First-principles data

According to r2SCAN+rVV10, Cu$_{2}$SiTe$_{3}$ (No. 44) has a heat of formation of -0.09 eV atom⁻¹.

According to r2SCAN+rVV10, the LaCd(111) [Pm$\bar{3}$m]/La$_{10}$Si$_{8}$O$_{3}$(10$\bar{1}$0) [P6/mmm] interface has a work per unit area to separate the interface into two free surfaces of 1.84 J/m^2, a shortest distance across the interface of 2.70 Å and a contact potential difference Φ(LaCd) − Φ(La$_{10}$Si$_{8}$O$_{3}$) of 0.589 eV.

According to r2SCAN+rVV10, the Hf$_{3}$Al$_{3}$C$_{5}$(0001) [P6$_{3}$/mmc]/Y$_{2}$SiO$_{5}$(20$\bar{1}$) [C2/c] interface (remark: this method failed a lab check: work of separation) has a work per unit area to separate the interface into two free surfaces of 1.63 J/m^2.

According to r2SCAN, ScNiSn (Pnma) has a ρ of 6.84 g/cc, an energy above the convex hull of competing phases of -2 meV atom⁻¹, a cohesive energy (E$_{coh}$) of 4.63 eV atom⁻¹ and a DOS at E$_{F}$ of 0.45 per eV per atom.

According to r2SCAN+rVV10, InAlTe3 (Cc) has a magnetic moment per atom of 0.00 μB per atom.

According to r2SCAN+rVV10, ZrSeS/Mo$_{x}$W$_{1-x}$Se$_{2}$ (x = 0.5) bilayer has a binding energy E$_{b}$ of 15.6 meV/Å^2, a vertical distance between the layers of 3.40 Å and an interface dipole potential step of 0.0921 eV.

At the r2SCAN+rVV10 with HSE06 band edges level, a film of FePt(001) [P4/mmm] on Ba$_{3}$GeO(010) [Pnma] (remark: this method failed a lab check: a barrier's change between two metals on one substrate) shows an n-SBH of 0.703 eV and a p-SBH of -0.122 eV.

At the r2SCAN+rVV10 level, the Ta$_{2}$C(10$\bar{1}$0) [P$\bar{3}$m1]/B$_{4}$C(010) [Cm] interface shows a shortest distance across the interface of 2.15 Å and an interfacial dipole energy of -0.471 eV.

According to r2SCAN+rVV10 with HSE06 band edges, Im-3m Ta(110) on R-3m Ba3V2O8(01-12) (remark: this method failed a lab check: a barrier's change between two metals on one substrate) has an n-SBH of 0.868 eV and a p-SBH of 4.47 eV.

At the r2SCAN+rVV10 level, the Ni$_{2}$Si(100) [Pnma]/AlGaAs$_{2}$(001) [P$\bar{4}$m2] [zincblende (100)] interface shows a shortest distance across the interface of 2.25 Å and an interfacial dipole energy of -0.0441 eV.

According to HSE06 + SOC, AlSb/AlAs0.1875Sb0.8125 on AlAs0.1875Sb0.8125(001) has a conduction band discontinuity ΔE$_{c}$ (positive if higher in AlAs$_{0.1875}$Sb$_{0.8125}$) of -0.0487 eV, a valence band discontinuity ΔE$_{v}$ (positive if higher in AlSb) of 0.145 eV, a calculated band gap of AlSb of 1.40 eV and a calculated band gap of AlAs$_{0.1875}$Sb$_{0.8125}$ of 1.49 eV.

At the HSE06 + SOC level, the InAs$_{1-x}$P$_{x}$ (x = 0.0625)/In$_{0.875}$Ga$_{0.125}$As$_{0.3125}$P$_{0.6875}$ heterojunction, (001) orientation, at the in-plane lattice constant of InP shows a conduction band discontinuity ΔE$_{c}$ (positive if higher in In$_{0.875}$Ga$_{0.125}$As$_{0.3125}$P$_{0.6875}$) of 0.295 eV, a valence band discontinuity ΔE$_{v}$ (positive if higher in InAs$_{0.9375}$P$_{0.0625}$) of 0.382 eV, a calculated band gap of InAs$_{0.9375}$P$_{0.0625}$ of 0.388 eV and a calculated band gap of In$_{0.875}$Ga$_{0.125}$As$_{0.3125}$P$_{0.6875}$ of 1.06 eV.

According to r2SCAN+rVV10 with HSE06 band edges, the MgI$_{2}$(0001) [P$\bar{3}$m1]/Sr$_{3}$V$_{2}$O$_{8}$(0001) [R$\bar{3}$m] heterojunction has a valence band discontinuity ΔE$_{v}$ (positive if higher in MgI$_{2}$) of -1.20 eV and a conduction band discontinuity ΔE$_{c}$ (positive if higher in MgI$_{2}$) of -2.29 eV.

According to r2SCAN+rVV10, the ZnGa$_{2}$Te$_{4}$(100) [I$\bar{4}$]/YInO$_{3}$(10$\bar{1}$0) [P6$_{3}$cm] interface has a work per unit area to separate the interface into two free surfaces of 0.389 J/m^2, a shortest distance across the interface of 2.78 Å and an interfacial dipole energy of 0.308 eV.

At the r2SCAN+rVV10 with HSE06 band edges level, the InAs(110) [F$\bar{4}$3m]/SiO$_{2}$(01$\bar{1}$1) [P3$_{2}$21] heterojunction shows a valence band discontinuity ΔE$_{v}$ (positive if higher in InAs) of 3.60 eV and a conduction band discontinuity ΔE$_{c}$ (positive if higher in InAs) of -3.97 eV.

At the r2SCAN level, K2HfO3 (P63/mcm) shows a mean atomic volume of 15.1 A^3/atom.